First-principles data

AlGe₃Sr₄ in #25 was studied in DFT-r2SCAN, where its Sr 4d PDOS at E_F (states/eV/Sr atom) equals 0.26, its Al 3p PDOS at E_F (states/eV/Al atom) equals 0.46, its Ge 4s PDOS at E_F (states/eV/Ge atom) equals 0.013 and its Ge 4p PDOS at E_F (states/eV/Ge atom) equals 0.14.
Within DFT-r2SCAN, B₄MoNbW₂ in #38 is found to have a Nb 4d PDOS at E_F (states/eV/Nb atom) of 0.44, a W 5d PDOS at E_F (states/eV/W atom) of 0.55, a Mo 4d PDOS at E_F (states/eV/Mo atom) of 0.79 and a B 2p PDOS at E_F (states/eV/B atom) of 0.074.
Al₆HfSc₅ in #71 was studied in DFT-r2SCAN, where its Sc 3d PDOS at E_F (states/eV/Sc atom) equals 0.63, its Hf 5d PDOS at E_F (states/eV/Hf atom) equals 0.87 and its Al 3p PDOS at E_F (states/eV/Al atom) equals 0.096.
CPt₂Zr₆ in #14 was studied in DFT-r2SCAN, where its Zr 4d PDOS at E_F (states/eV/Zr atom) equals 0.69, its Pt 5d PDOS at E_F (states/eV/Pt atom) equals 0.16 and its C 2p PDOS at E_F (states/eV/C atom) equals 0.085.
Mn₄NbPt₁₅ in #123 was studied in DFT-r2SCAN, where its Nb 4d PDOS at E_F (states/eV/Nb atom) equals 0.44, its Mn 3d PDOS at E_F (states/eV/Mn atom) equals 0.16 and its Pt 5d PDOS at E_F (states/eV/Pt atom) equals 0.71.
AuIn₂Mg₅Pd₂ in #127 was studied in DFT-r2SCAN, where its Pd 4d PDOS at E_F (states/eV/Pd atom) equals 0.11, its Au 5d PDOS at E_F (states/eV/Au atom) equals 0.044, its In 5s PDOS at E_F (states/eV/In atom) equals 0.12 and its In 5p PDOS at E_F (states/eV/In atom) equals 0.52.
AgFe₂Pt₃ in #123 was studied in DFT-r2SCAN, where its Fe 3d PDOS at E_F (states/eV/Fe atom) equals 1.07, its Pt 5d PDOS at E_F (states/eV/Pt atom) equals 0.32 and its Ag 4d PDOS at E_F (states/eV/Ag atom) equals 0.084.
InHfS2 in P3m1 was studied in r2SCAN+rVV10, where its In 5s PDOS at E_F (states/eV/In atom) equals 0.11, its In 5p PDOS at E_F (states/eV/In atom) equals 0.52, its Hf 5d PDOS at E_F (states/eV/Hf atom) equals 0.73 and its S 3p PDOS at E_F (states/eV/S atom) equals 0.098.
MnRh₆W in #123 was studied in DFT-r2SCAN, where its W 5d PDOS at E_F (states/eV/W atom) equals 0.40, its Mn 3d PDOS at E_F (states/eV/Mn atom) equals 0.37 and its Rh 4d PDOS at E_F (states/eV/Rh atom) equals 0.65.
Within DFT-r2SCAN, CaCu₂Ni in #166 is found to have a Ca 3d PDOS at E_F (states/eV/Ca atom) of 0.26, a Ni 3d PDOS at E_F (states/eV/Ni atom) of 0.68 and a Cu 3d PDOS at E_F (states/eV/Cu atom) of 0.12.
Within DFT-r2SCAN, Ca2Ir2GaAl in Ibam is found to have a Ca 3d PDOS at E_F (states/eV/Ca atom) of 0.27, an Ir 5d PDOS at E_F (states/eV/Ir atom) of 0.36, a Ga 4s PDOS at E_F (states/eV/Ga atom) of 0.058, a Ga 4p PDOS at E_F (states/eV/Ga atom) of 0.31 and an Al 3p PDOS at E_F (states/eV/Al atom) of 0.24.
Within r2SCAN+rVV10, Bi₃LaY₂ in #71 is found to have a La 5d PDOS at E_F (states/eV/La atom) of 0.13, a La 4f PDOS at E_F (states/eV/La atom) of 0.031, an Y 4d PDOS at E_F (states/eV/Y atom) of 0.12, a Bi 6s PDOS at E_F (states/eV/Bi atom) of 0.00 and a Bi 6p PDOS at E_F (states/eV/Bi atom) of 0.079.
CoFe in #227 was studied in DFT-r2SCAN, where its Fe 3d PDOS at E_F (states/eV/Fe atom) equals 0.44 and its Co 3d PDOS at E_F (states/eV/Co atom) equals 0.64.
Within r2SCAN+rVV10, Np₂Te₆ThTl₃ in #12 is found to have a Te 5s PDOS at E_F (states/eV/Te atom) of 0.003 and a Te 5p PDOS at E_F (states/eV/Te atom) of 0.049.
Within DFT-r2SCAN, AuCu₃Ge₄Sr₂ in #115 is found to have a Sr 4d PDOS at E_F (states/eV/Sr atom) of 0.35, a Cu 3d PDOS at E_F (states/eV/Cu atom) of 0.14, an Au 5d PDOS at E_F (states/eV/Au atom) of 0.16, a Ge 4s PDOS at E_F (states/eV/Ge atom) of 0.057 and a Ge 4p PDOS at E_F (states/eV/Ge atom) of 0.51.
Within DFT-r2SCAN, Ge₃SiSr₃ in #12 is found to have a Sr 4d PDOS at E_F (states/eV/Sr atom) of 0.37, a Ge 4s PDOS at E_F (states/eV/Ge atom) of 0.028, a Ge 4p PDOS at E_F (states/eV/Ge atom) of 0.27 and a Si 3p PDOS at E_F (states/eV/Si atom) of 0.11.
Within DFT-r2SCAN, Fe₃NiPt₄ in #51 is found to have a Fe 3d PDOS at E_F (states/eV/Fe atom) of 0.50, a Ni 3d PDOS at E_F (states/eV/Ni atom) of 0.55 and a Pt 5d PDOS at E_F (states/eV/Pt atom) of 0.22.
Within DFT-r2SCAN, La2CoPt3As4 in P-4m2 is found to have a La 5d PDOS at E_F (states/eV/La atom) of 0.22, a La 4f PDOS at E_F (states/eV/La atom) of 0.062, a Co 3d PDOS at E_F (states/eV/Co atom) of 0.22, a Pt 5d PDOS at E_F (states/eV/Pt atom) of 0.14, an As 4s PDOS at E_F (states/eV/As atom) of 0.018 and an As 4p PDOS at E_F (states/eV/As atom) of 0.17.
Within DFT-r2SCAN, Ta4GaC2As in P-6m2 is found to have a Ta 5d PDOS at E_F (states/eV/Ta atom) of 0.43, a Ga 4s PDOS at E_F (states/eV/Ga atom) of 0.018, a Ga 4p PDOS at E_F (states/eV/Ga atom) of 0.16, a C 2p PDOS at E_F (states/eV/C atom) of 0.066, an As 4s PDOS at E_F (states/eV/As atom) of 0.021 and an As 4p PDOS at E_F (states/eV/As atom) of 0.10.
C₂InMgTi₄ in #187 was studied in DFT-r2SCAN, where its Ti 3d PDOS at E_F (states/eV/Ti atom) equals 0.68, its In 5s PDOS at E_F (states/eV/In atom) equals 0.033, its In 5p PDOS at E_F (states/eV/In atom) equals 0.14 and its C 2p PDOS at E_F (states/eV/C atom) equals 0.049.
Within DFT-r2SCAN, Ge₃Pt₂ in #62 is found to have a Pt 5d PDOS at E_F (states/eV/Pt atom) of 0.13, a Ge 4s PDOS at E_F (states/eV/Ge atom) of 0.029 and a Ge 4p PDOS at E_F (states/eV/Ge atom) of 0.22.
ZnZr₇ in #123 was studied in DFT-r2SCAN, where its Zr 4d PDOS at E_F (states/eV/Zr atom) equals 1.08 and its Zn 3d PDOS at E_F (states/eV/Zn atom) equals 0.014.
Within DFT-r2SCAN, Li₅Sn₂ in #166 is found to have a Sn 5s PDOS at E_F (states/eV/Sn atom) of 0.013 and a Sn 5p PDOS at E_F (states/eV/Sn atom) of 0.43.
Within DFT-r2SCAN, L12 NaPb₃ is found to have a Pb 6s PDOS at E_F (states/eV/Pb atom) of 0.093 and a Pb 6p PDOS at E_F (states/eV/Pb atom) of 0.71.
Cu₃MnZn₄ in #51 was studied in DFT-r2SCAN, where its Mn 3d PDOS at E_F (states/eV/Mn atom) equals 0.63, its Cu 3d PDOS at E_F (states/eV/Cu atom) equals 0.074 and its Zn 3d PDOS at E_F (states/eV/Zn atom) equals 0.008.
InRu₄Ti₅ in #123 was studied in DFT-r2SCAN, where its Ti 3d PDOS at E_F (states/eV/Ti atom) equals 0.39, its Ru 4d PDOS at E_F (states/eV/Ru atom) equals 0.086, its In 5s PDOS at E_F (states/eV/In atom) equals 0.001 and its In 5p PDOS at E_F (states/eV/In atom) equals 0.069.
Ti3Al2Sn in Cmmm was studied in DFT-r2SCAN, where its Ti 3d PDOS at E_F (states/eV/Ti atom) equals 0.89, its Al 3p PDOS at E_F (states/eV/Al atom) equals 0.10, its Sn 5s PDOS at E_F (states/eV/Sn atom) equals 0.005 and its Sn 5p PDOS at E_F (states/eV/Sn atom) equals 0.094.
Ba2SrZn3 in P4/mmm was studied in DFT-r2SCAN, where its Ba 5d PDOS at E_F (states/eV/Ba atom) equals 0.90, its Sr 4d PDOS at E_F (states/eV/Sr atom) equals 0.77 and its Zn 3d PDOS at E_F (states/eV/Zn atom) equals 0.005.
Au₃BaGa₂ in #63 was studied in DFT-r2SCAN, where its Ba 5d PDOS at E_F (states/eV/Ba atom) equals 0.66, its Au 5d PDOS at E_F (states/eV/Au atom) equals 0.10, its Ga 4s PDOS at E_F (states/eV/Ga atom) equals 0.062 and its Ga 4p PDOS at E_F (states/eV/Ga atom) equals 0.60.
Ag₃Br₁₂Cs₄Np in #229 was studied in r2SCAN+U, where its Ag 4d PDOS at E_F (states/eV/Ag atom) equals 0.38, its Np 6d PDOS at E_F (states/eV/Np atom) equals 0.016, its Np 5f PDOS at E_F (states/eV/Np atom) equals 0.029 and its Br 4p PDOS at E_F (states/eV/Br atom) equals 0.19.
ordered SrIn₀.₈Ga₀.₂ in #123 was studied in DFT-r2SCAN, where its Sr 4d PDOS at E_F (states/eV/Sr atom) equals 0.36, its In 5s PDOS at E_F (states/eV/In atom) equals 0.043, its In 5p PDOS at E_F (states/eV/In atom) equals 0.56, its Ga 4s PDOS at E_F (states/eV/Ga atom) equals 0.039 and its Ga 4p PDOS at E_F (states/eV/Ga atom) equals 0.62.
C₃Ge₃Hf₂Ta₄ in #15 was studied in DFT-r2SCAN, where its Hf 5d PDOS at E_F (states/eV/Hf atom) equals 0.60, its Ta 5d PDOS at E_F (states/eV/Ta atom) equals 0.72, its Ge 4s PDOS at E_F (states/eV/Ge atom) equals 0.026, its Ge 4p PDOS at E_F (states/eV/Ge atom) equals 0.30 and its C 2p PDOS at E_F (states/eV/C atom) equals 0.076.